With r²SCAN, we obtain for B on C's site next to Mg on Si's site in 4H-SiC (P63mc) (on the hexagonal site of Si and the quasi-cubic site of C, net spin 1 μB at charge 0 and 0 μB at charge -1) (remark: one charge is never the lowest (negative U); such values missed their lab check) a reorganization energy in charge state 0, from the optimized geometry of charge state -1 of 0.18 eV, a Huang–Rhys factor in charge state 0, starting from the geometry of charge state -1 of 2.6, an effective phonon energy at charge 0, 0/-1 configuration coordinate of 51 meV, a reorganization energy in charge state -1, from the optimized geometry of charge state 0 of 0.25 eV, a Huang–Rhys factor in charge state -1, starting from the geometry of charge state 0 of 3.3 and an effective phonon energy at charge -1, 0/-1 configuration coordinate of 62 meV.